the surface reaction CF2C(O)CC(CF3)O* → CF3C(O)CC(CF)O* + F* over θ-CuAl2(101) (Al/Cu termination) was studied in RPBE//rev-vdW-DF2 (remark: the surface itself rearranges), where its activation barrier relative to the adsorbed reactant equals 0.59 eV.
Within RPBE//rev-vdW-DF2, the reaction Ir(Me-amd)(CO)2* → Ir(Me-amd)(CO)* + CO* on Ir(111) precovered with 5.6 NH per nm² (1.61 nm² cell, Me-amd: N,N'-dimethylacetamidinate) (remark: the layer has a lower arrangement that the search missed; the saddle has no imaginary mode on a rigid slab; the layer rearranges into a higher form than its reference, and a lower one may exist; the search may have missed a lower arrangement of the layer; the reactant is unbound in this method, so this means little) is found to have an activation barrier relative to the adsorbed reactant of 0.52 eV.
Within optB88-vdW//rev-vdW-DF2, the reaction AlHF* → AlH* + F* on Al/Ru-terminated RuAl(110) (remark: the same calculation in rev-vdW-DF2 missed its lab check; the top lies below the separated reactants or products) is found to have an activation barrier relative to the adsorbed reactant of 1.31 eV.
the reaction Rh(EtCp)(chd)* → Rh(cyclo[CH2CHCHCHCHCH])(EtCp)* + H* on Rh(111) precovered with 7.6 CO per nm² (1.57 nm² cell, chd: 1,3-cyclohexadiene) was studied in r²SCAN+rVV10//rev-vdW-DF2 (remark: the same calculation in rev-vdW-DF2 missed its lab check on clean surfaces' barriers; the slab's lower magnetic state isn't used), where its activation barrier relative to the adsorbed reactant equals 0.94 eV and its ΔEa,app (covered − clean), with gas-phase reference states equals -0.64 eV.
Within r²SCAN+rVV10//rev-vdW-DF2, the reaction SiH(CH3)3* → Si(CH3)3* + H* on Ru(0001) precovered with 11.8 F per nm² (1.02 nm² cell) (remark: the same calculation in rev-vdW-DF2 missed its lab check on clean surfaces' barriers; the barrier may be too high, as the path starts above the reactants' lowest state) is found to have an activation barrier relative to the adsorbed reactant of 0.89 eV.
Within optB88-vdW//rev-vdW-DF2, the reaction Al(C2H5)Cl* → AlCl* + C2H5* on Al/Cu-terminated η2-CuAl(001) (axes b < c < a) (remark: the same calculation in rev-vdW-DF2 missed its lab check) is found to have an activation barrier relative to the adsorbed reactant of 0.59 eV.
SiH2I2* dissociation to SiHI2* + H* on the (10-12) face of Si-terminated NbSi2 carrying 7.8 CH3O per nm² (A = 1.53 nm²) was studied in r²SCAN+rVV10//rev-vdW-DF2 (remark: the same calculation in rev-vdW-DF2 missed its lab check on clean surfaces' barriers; the surface itself rearranges; it may split as it lands; the barrier may be too high, as the path starts above the reactants' lowest state; the layer rearranges into a higher form than its reference, and a lower one may exist; the barrier may be too low, as DFT didn't follow the whole path), where its activation barrier relative to the adsorbed reactant equals 1.62 eV.
Within optB88-vdW//rev-vdW-DF2, Al(Me-amd)(CH3)(ads) → Al(CH3)(ads) + Me-amd(ads) on Al-terminated NiAl(100) (Me-amd: N,N'-dimethylacetamidinate) (remark: the same calculation in rev-vdW-DF2 missed its lab check) is found to have an activation barrier relative to the adsorbed reactant of 0.76 eV.
the reaction Ti(CH3CH(CH3)O)4* → Ti(CH3CH(CH2)O)(CH3CH(CH3)O)3* + H* on Si/Ti-terminated Ti5Si3(0001) was studied in rev-vdW-DF2 (remark: this method missed its lab check; the program warned about an electronic state), where its activation barrier relative to the adsorbed reactant equals 0.82 eV and its apparent activation barrier, referenced to the gas-phase reactant equals -2.92 eV.
Within r²SCAN+rVV10//rev-vdW-DF2, the cleavage of adsorbed SiFCH3 into adsorbed SiCH3 and one F adatom on the Si-terminated (021) face of TiSi2 in the C49 structure (lattice constants ordered a < c < b) (remark: the same calculation in rev-vdW-DF2 missed its lab check) is found to have an activation barrier relative to the adsorbed reactant of 0.73 eV.
Within r²SCAN+rVV10//rev-vdW-DF2, the reaction Al(EtCp)I* → Al(EtCp)* + I* on Al-terminated Ni2Al3(10-11) (remark: the same calculation in rev-vdW-DF2 missed its lab check) is found to have an activation barrier relative to the adsorbed reactant of 0.06 eV.
F abstraction from adsorbed Al(CH3CH(CH2)CH3)2F, yielding Al(CH3CH(CH2)CH3)2* + F*, on the Al-terminated (110) surface of D023 ZrAl3 was studied in optB88-vdW//rev-vdW-DF2 (remark: the same calculation in rev-vdW-DF2 missed its lab check), where its activation barrier relative to the adsorbed reactant equals 0.42 eV and its apparent activation barrier, referenced to the gas-phase reactant equals -1.41 eV.
the reaction Mo((CH3)3CN)2Cl2* → Mo((CH3)3CN)2Cl* + Cl* on Mo(110) precovered with 2.3 (CH3)3CN per nm² (1.75 nm² cell) was studied in optB88-vdW//rev-vdW-DF2 (remark: the same calculation in rev-vdW-DF2 missed its lab check on clean surfaces' barriers; it may split as it lands; the saddle has no imaginary mode on a rigid slab), where its activation barrier relative to the adsorbed reactant equals 0.11 eV.
Within RPBE//rev-vdW-DF2, the dissociation of adsorbed C2H2 into adsorbed CHC and H on the Co/Si-terminated CoSi2(110) surface is found to have an activation barrier relative to the adsorbed reactant of 1.91 eV and an apparent activation barrier, referenced to the gas-phase reactant of -0.10 eV.
PF* decomposition into F* + P* on molybdenum/silicon-terminated tetragonal MoSi2(110) was studied in rev-vdW-DF2 (remark: this method missed its lab check; the saddle is mainly another motion than the bond's breaking), where its activation barrier relative to the adsorbed reactant equals 0.18 eV.
Cl loss from adsorbed Si2Cl6 to give SiCl2SiCl3* and Cl* on the Co/Si termination of CoSi(100) after preadsorption of 3.4 CO/nm² (A = 1.17 nm²) was studied in rev-vdW-DF2 (remark: this method missed its lab check on clean surfaces' barriers), where its activation barrier relative to the adsorbed reactant equals 0.08 eV and its ΔEa,app (covered − clean), with gas-phase reference states equals 0.55 eV.